Computed values

Task: estimate the PBE result for BiRuO3 in R3c (-3.6% isotropic strain within the (0001) plane).
Answer: strain normal to the (0001) plane 10.17 %

Task: estimate the LDA result for B2NP in R3m (+1% biaxial strain in the (0001) plane).
Answer: strain normal to the (0001) plane -0.249 %

Task: estimate the PBEsol result for BaB2ZrO6 in R-3 (-1% isotropic strain within the (0001) plane).
Answer: strain normal to the (0001) plane 1.687 %

Q: What does PBEsol give for MgGeN2 in R-3m (-1% isotropic strain within the (0001) plane)?
A: The strain normal to the (0001) plane is 0.248 %.

Q: What does PBE+D3(BJ) give for Bi2Te3-type In2Te3 in R-3m (+2.4% isotropic strain within the (0001) plane)?
A: The strain normal to the (0001) plane is -2.617 %.

Task: estimate the PBEsol result for NiCu3 in R-3m (+1% biaxial strain in the (0001) plane).
Answer: strain normal to the (0001) plane -0.719 %

Task: estimate the PBE result for TiSiC2 in P3m1 (+1% isotropic strain within the (0001) plane).
Answer: strain normal to the (0001) plane -1.161 %

Task: estimate the PBEsol result for Lu2Ni12P7 in P-6 (+1.5% isotropic strain within the (0001) plane).
Answer: strain normal to the (0001) plane -1.539 %